- hexagonal BN, complex formed by a beryllium-on-boron substitution and a nitrogen-on-boron antisite defect, at the measured lattice, charge 0, spin 1/2, about Cs symmetry, nucleus: B with 3 N at 1.43 to 1.48 Å, 2.47 Å from the atom with the most spin: r2SCAN on HSE06 geometries ¹¹B quadrupolar coupling constant CQ 3.46 MHz, integrated spin magnetization in the atom's Voronoi volume 0.011 electrons